Task: estimate the r2SCAN ΔSCF on r2SCAN+rVV10 geometries result for a C atom (in a molecule with no bond to the surface; bonded to O and 2 C; one of 2 alike) of intact adsorbed acetylacetone (enol) on silanol-terminated SiO2 (α-cristobalite, (101) face) with 4.9 single ≡Si–OH sites per nm² (at a coverage of 0.61/nm²) (remark: not checked against measurements).
Answer: C 1s core-level shift relative to C bonded to O and 2 C in gas-phase Hacac (heavy-atom neighbors at 1.25, 1.43 and 1.50 Å) 0.32 eV, initial-state part of the C 1s shift (relative to C bonded to O and 2 C in gaseous Hacac, 1.25, 1.43 and 1.50 Å from its heavy neighbours) 1.11 eV and final-state (screening) part of the C 1s shift (relative to C bonded to O and 2 C in gaseous Hacac, 1.25, 1.43 and 1.50 Å from its heavy neighbours) -0.79 eV

Task: estimate the r2SCAN ΔSCF on r2SCAN+rVV10 geometries result for a C atom (in C9H21O3Ti; bonded to H, O and 2 C; one of 3 alike) of the adsorbed product of the step O-H* + Ti(OiPr)4 → O-Ti(OiPr)3* + iPrOH on HfO2(-111) (monoclinic, hydroxylated, 2.3 terminal OH nm⁻² + 2.3 bridging OH nm⁻²) (at a coverage of 0.76/nm²) (remark: not checked against measurements; the product may have lower forms).
Answer: core-level C 1s binding-energy shift (relative to C bonded to H, O and 2 C in gaseous Ti(OiPr)4) -0.42 eV, initial-state part of the C 1s shift (relative to C bonded to H, O and 2 C in gaseous Ti(OiPr)4) 0.61 eV and final-state (screening) part of the C 1s shift (relative to C bonded to H, O and 2 C in gaseous Ti(OiPr)4) -1.03 eV

Q: What does HSE06 hybrid DFT give for interstitial O in amorphous InGaZnO4 (cooling rate of 270 × 10¹² K/s) (at a site where it rests at charge 0 as a peroxide ion, with O bonded to Ga at 1.98 Å, Ga at 2.12 Å, and O bonded to In at 2.09 Å, In at 2.22 Å) (remark: a learned potential made the glass; not checked against measurements, and a related check on crystals missed; the RPA puts such levels lower in energy; one site in one model)?
A: The (0/-2) defect level below the bottom of the conduction band is 1.25 eV.